TiGeTe₄ [#36] by r²SCAN+D4 -> ρ 6.10 g/cm^3, decomposition energy ΔEd (compound minus competing phases) 8 meV atom⁻¹
ordered Cs₀.₁₂₅K₀.₈₇₅Si [#205] by DFT (r2SCAN) -> ρ 1.91 g/cm^3, decomposition energy ΔEd (compound minus competing phases) 34 meV atom⁻¹, cohesive energy per atom 2.86 eV atom⁻¹